Calculated properties

DFT (LDA) predicts that a 2D sheet of Hf2TaSe6 (+1.6% biaxial strain in its plane) has an E_vac − EF of 5.2 eV.
DFT (r2SCAN) gives a 2D sheet of C an E_vac − EF of 4.3 eV.